Calculated properties

optB88-vdW//rev-vdW-DF2 predicts that the reaction Ru(C6H6)(chd)* → Ru(chd)* + C6H6* on Ru(0001) (chd: 1,3-cyclohexadiene) (remark: the same calculation in rev-vdW-DF2 missed its lab check; the path may rise further; only an estimate, as no saddle converged) has an activation barrier from the adsorbed reactant of 1.06 eV and an energy of the transition state relative to the gas-phase reactant of -0.59 eV.

r2SCAN+rVV10//rev-vdW-DF2 predicts that decomposition of adsorbed IrH(PF3)3 to adsorbed IrH(PF3)2 and adsorbed PF3 on Al/Ir-terminated IrAl(110) (remark: the same calculation in rev-vdW-DF2 missed its lab check; the barrier may be too low, as DFT didn't follow the whole path) has an activation barrier from the adsorbed reactant of 1.08 eV.

RPBE//rev-vdW-DF2 gives the reaction AlH2(Me-amd)* → AlH2* + Me-amd* on Al-terminated RuAl(100) (Me-amd: N,N'-dimethylacetamidinate) (remark: the saddle is mainly another motion than the bond's breaking) an activation barrier from the adsorbed reactant of 0.66 eV and an energy of the transition state relative to the gas-phase reactant of -0.66 eV.

optB88-vdW//rev-vdW-DF2 gives CH2CHCH2O* → CH2CHCH2* + O* on Rh(111) (remark: the same calculation in rev-vdW-DF2 missed its lab check) an activation barrier from the adsorbed reactant of 0.67 eV.

optB88-vdW//rev-vdW-DF2 gives N2H4* → 2 NH2* on Mo(110) (remark: the same calculation in rev-vdW-DF2 missed its lab check) an activation barrier from the adsorbed reactant of 0.24 eV and an energy of the transition state relative to the gas-phase reactant of -1.47 eV.

rev-vdW-DF2 gives Ir(CO)3* → Ir(CO)2* + CO* on Si-terminated IrSi(011) (b < a < c) (remark: this method missed its lab check) an activation barrier from the adsorbed reactant of 0.51 eV.

rev-vdW-DF2 gives SiN* → N* + Si* on Al-terminated Al3Ti(110) (remark: this method missed its lab check) an activation barrier from the adsorbed reactant of 0.50 eV.

RPBE//rev-vdW-DF2 gives scission of chemisorbed RuCl(CO)2 into adsorbed RuCl(CO) and adsorbed CO on CsCl-type RuSi(110) with Ru/Si termination an activation barrier from the adsorbed reactant of 0.92 eV.

RPBE//rev-vdW-DF2 predicts that *SiCl2N(C(CH3)(NCH3))(CH3) dissociation to *SiClN(C(CH3)(NCH3))(CH3) + *Cl on the Si termination of RhSi(011) (MnP-type cell with b < a < c) has an activation barrier from the adsorbed reactant of 0.08 eV.

optB88-vdW//rev-vdW-DF2 predicts that CH3N(CH2)CH2C(CH3)(O)O(ads) → CH3N(CH2)CH2(ads) + CH3C(O)O(ads) on Cu(111) (remark: the same calculation in rev-vdW-DF2 missed its lab check) has an activation barrier from the adsorbed reactant of 0.54 eV.

r2SCAN+rVV10//rev-vdW-DF2 gives breakdown of CH2C already adsorbed on Si-terminated Mo5Si3(110) into CH2* and adsorbed C (remark: the same calculation in rev-vdW-DF2 missed its lab check; the barrier may be too low, as DFT didn't follow the whole path) an activation barrier from the adsorbed reactant of 1.75 eV.

rev-vdW-DF2 predicts that CH3OH* → CH3* + OH* on Si-terminated PtSi(011) (b < a < c) (remark: this method missed its lab check) has an activation barrier from the adsorbed reactant of 0.80 eV and an energy of the transition state relative to the gas-phase reactant of -0.01 eV.

optB88-vdW//rev-vdW-DF2 gives H abstraction from adsorbed SiHOC(CF3)(CHC(CF3)(O)), giving SiOC(CF3)(CHC(CF3)(O))* + H*, on Ir(211) (remark: the same calculation in rev-vdW-DF2 missed its lab check; the saddle has no imaginary mode on a rigid slab; the saddle is mainly another motion than the bond's breaking) an activation barrier from the adsorbed reactant of 0.00 eV.

RPBE//rev-vdW-DF2 gives the reaction cyclo[CH2CH2CH2CH2CH2]* → cyclo[CH2CH2CH2CH2CH]* + H* on Si-terminated C49-TiSi2(021) (axes a < c < b) (remark: the reactant is unbound in this method, so this means little) an activation barrier from the adsorbed reactant of 1.65 eV.

RPBE//rev-vdW-DF2 predicts that the dissociation of adsorbed SiH3CH2CHCH2 into adsorbed CH2CHCH2 and SiH3 on the Si-terminated CoSi2(111) surface (remark: the reactant is unbound in this method, so this means little) has an activation barrier from the adsorbed reactant of 1.42 eV.

r2SCAN+rVV10//rev-vdW-DF2 predicts that decomposition of adsorbed CH3C(C)NC to adsorbed CH3CC and adsorbed CN on Al/Co-terminated CoAl(110) (remark: the same calculation in rev-vdW-DF2 missed its lab check; the energy of spin polarization is rev-vdW-DF2's; the program warned about an electronic state; the slab's lower magnetic state isn't used) has an activation barrier from the adsorbed reactant of 0.59 eV.

r2SCAN+rVV10//rev-vdW-DF2 predicts that the step with initial state CO* and final state C* + O* on W (110) (remark: the same calculation in rev-vdW-DF2 missed its lab check) has an activation barrier from the adsorbed reactant of 0.70 eV and an energy of the transition state relative to the gas-phase reactant of -1.63 eV.

r2SCAN+rVV10//rev-vdW-DF2 predicts that the reaction Ni(CH2CHCH2)(Cp)* → Ni(cyclo[CCHCHCHCH])(CH2CHCH2)* + H* on Ni-terminated δ-Ni2Si(100) (axes b < a < c) (remark: the same calculation in rev-vdW-DF2 missed its lab check; close to its periodic image, so may depend on the cell's size; the barrier may be too low, as DFT didn't follow the whole path) has an activation barrier from the adsorbed reactant of 1.39 eV and an energy of the transition state relative to the gas-phase reactant of -2.17 eV.

RPBE//rev-vdW-DF2 predicts that cleavage of adsorbed cyclo[CH(SiH2)CHCHCHCH] into adsorbed cyclopentadienyl and adsorbed SiH2 on the Si-terminated TaSi2(10-12) surface has an activation barrier from the adsorbed reactant of 0.96 eV.

r2SCAN+rVV10//rev-vdW-DF2 gives the reaction SiCl2F2* → SiClF2* + Cl* on Si-terminated NbSi2(10-12) (remark: the same calculation in rev-vdW-DF2 missed its lab check) an activation barrier from the adsorbed reactant of 0.47 eV and an energy of the transition state relative to the gas-phase reactant of 0.12 eV.

rev-vdW-DF2 gives the decomposition of adsorbed MoO2Cl2 to adsorbed MoO2Cl and adsorbed Cl on silicon-terminated tetragonal MoSi2(112) with 4.8 preadsorbed chlorine atoms per square nanometer (1.24 nm² of surface per periodic cell) (remark: this method missed its lab check on clean surfaces' barriers; the surface itself rearranges; the layer rearranges into a higher form than its reference, and a lower one may exist) an activation barrier from the adsorbed reactant of 0.17 eV, an energy of the transition state relative to the gas-phase reactant of -1.21 eV and an energy of the transition state less that on the clean surface, both relative to the gas of 1.56 eV.

r2SCAN+rVV10//rev-vdW-DF2 predicts that the reaction NiCl* → Ni* + Cl* on Al/Ni-terminated NiAl(110) (remark: the same calculation in rev-vdW-DF2 missed its lab check) has an activation barrier from the adsorbed reactant of 0.49 eV.

optB88-vdW//rev-vdW-DF2 gives the reaction Ta(HF)(NH)* → Ta(NH)* + HF* on N-terminated ε-TaN(10-11) (remark: the same calculation in rev-vdW-DF2 missed its lab check; the barrier may be far too high, as the path may not begin at the reactant's lowest pose; only an estimate, as no saddle converged; a reactant or product has no intact minimum; further bonds break past the saddle) an activation barrier from the adsorbed reactant of 0.61 eV.

r2SCAN+rVV10//rev-vdW-DF2 predicts that the reaction CHOH* → CH* + OH* on Si-terminated NiSi2(111) (remark: the same calculation in rev-vdW-DF2 missed its lab check) has an activation barrier from the adsorbed reactant of 0.71 eV.